{"formula": "DyNiCuSi₂", "sg": "I-4m2", "xc": "r2SCAN", "volume per atom [Å³ per atom]": 15.1}
{"formula": "Pd₅Si₃", "sg": "Amm2", "xc": "r2SCAN", "volume per atom [Å³ per atom]": 15.4}
{"formula": "half-Heusler yttrium palladium bismuthide", "xc": "r2SCAN", "volume per atom [Å³ per atom]": 24.9}
{"formula": "ordered Ge₂.₅Si₃.₅As", "sg": "P3m1", "xc": "r2SCAN+D4", "volume per atom [Å³ per atom]": 21.7}